Calculated properties

## A-lanthanum oxide, carbon incorporated on the oxygen sublattice (C_O), net spin 1 μB at charge +3 and 2 μB at charge +2, in a metastable form at charge +3
HSE06 results
remark: one charge is never the lowest (negative U)
(3+/2+) charge transition level above the VBM: 1.99 eV
(3+/2+) charge transition level below the CBM: 3.25 eV

## beta-Ga2O3 (C2/m), C on O's site next to interstitial H, on the O site with 3 Ga neighbours at a mean 1.91 Å, net spin 0 μB at charge +3 and 1 μB at charge +2, in a metastable form at charge +3
HSE06 results
remark: it has rearranged away from the named sites; one charge is never the lowest (negative U)
(3+/2+) charge transition level above the VBM: 1.96 eV
(3+/2+) charge transition level below the CBM: 2.25 eV

## rutile tin dioxide (#136), chromium incorporated on the tin sublattice (Cr_Sn), net spin 2 μB at charge 0 and 3 μB at charge -1
HSE06 results
(0/1−) charge transition level above the VBM: 1.65 eV
(0/1−) charge transition level below the CBM: 1.21 eV

## monoclinic hafnium oxide, tantalum incorporated on the hafnium sublattice complexed with sulfur incorporated on the oxygen sublattice (Ta_Hf–S_O), in its lowest form at each charge
r2SCAN results
remark: not checked against measurements
(0/1−) charge transition level above the VBM: 4.07 eV
shift per unit pressure of the (0/-1) defect level measured from the valence band edge, ET − EV: 18 meV/GPa
∂(E_CBM − ε(0/-1))/∂P: -13 meV/GPa

## tetragonal InAlP₂ (#115), niobium incorporated on the aluminum sublattice (Nb_Al)
G0W0 from r2SCAN + r2SCAN relaxation energies results
remark: less sure for a partly filled d or f shell; not converged with the cell's size; not checked against measurements
(2+/1+) charge transition level above the VBM: 0.48 eV

## tetragonal GaAlSb₂ (#115), iridium incorporated on the gallium sublattice (Ir_Ga), an ordered alloy
HSE06 results
remark: spin-orbit coupling matters here, and is left out; less sure for a partly filled d or f shell; a lower state may be missing
(1+/0) charge transition level above the VBM: 0.30 eV
(1+/0) charge transition level below the CBM: 0.79 eV
(0/1−) charge transition level above the VBM: 0.70 eV
(0/1−) charge transition level below the CBM: 0.39 eV

## orthorhombic MgZnO₂ (#26), nickel incorporated on the zinc sublattice (Ni_Zn), an ordered alloy
r2SCAN with HSE06 band edges results
remark: less sure for a partly filled d or f shell; the host's gap may be too narrow; this method missed its lab check
(1+/0) charge transition level above the VBM: 1.79 eV
(1+/0) charge transition level below the CBM: 2.08 eV

## rutile GeO2 (P42/mnm), vacancy of Ge, net spin 1 μB at charge -1 and 2 μB at charge -2, in a metastable form at charge -1
HISS results
remark: may be a broken-symmetry spin state; this method missed its lab check
(1−/2−) charge transition level above the VBM: 1.98 eV
(1−/2−) charge transition level below the CBM: 3.06 eV

## luzonite-type Ga₃AlAs₄, tungsten incorporated on the gallium sublattice (W_Ga), an ordered alloy
HSE06 results
remark: spin-orbit coupling matters here, and is left out; less sure for a partly filled d or f shell; a charge may not be stable
(0/1−) charge transition level above the VBM: 1.58 eV
(0/1−) charge transition level below the CBM: 0.10 eV

## cubic InAl₃P₄ (#215), beryllium incorporated on the indium sublattice (Be_In), an ordered alloy
DD-RSH-CAM + a hydrogenic model with r2SCAN's band mass results
remark: this method missed its lab check
(0/1−) charge transition level above the VBM: 0.14 eV
(0/1−) charge transition level below the CBM: 2.41 eV

## wurtzite gallium nitride, phosphorus incorporated on the nitrogen sublattice complexed with beryllium incorporated on the gallium sublattice (P_N–Be_Ga), in its lowest form at each charge
r2SCAN results
remark: not checked against measurements
(1+/0) charge transition level above the VBM: 0.09 eV
shift per unit pressure of the (+1/0) defect level measured from the valence band edge, ET − EV: -8 meV/GPa
∂(E_CBM − ε(+1/0))/∂P: 43 meV/GPa

## 4H-silicon carbide (#186), phosphorus incorporated on the silicon sublattice complexed with a carbon-on-silicon antisite defect (P_Si–C_Si), on the quasi-cubic site of Si and the quasi-cubic site of Si, net spin 0 μB at charge +1 and 1 μB at charge 0
DD-r2SCAN results
remark: one charge is never the lowest (negative U)
(1+/0) charge transition level above the VBM: 2.99 eV
(1+/0) charge transition level below the CBM: 0.51 eV